GGA-PBEsol gives a single Pt adatom at an A step (with a square microfacet) of Rh(111) (remark: the same calculation in r2SCAN+rVV10 missed its lab check on metal adatoms) an E_ads(step foot) relative to the gas-phase atom (negative = exothermic) of -6.435 eV.

RPBE gives a single Ir adatom at an A step (with a square microfacet) of Al(111) (remark: the same calculation in r2SCAN+rVV10 missed its lab check on metal adatoms; the adatom is metastable, as it's lower once it enters or rearranges the surface) an E_ads(step foot) relative to the gas-phase atom (negative = exothermic) of -7.585 eV.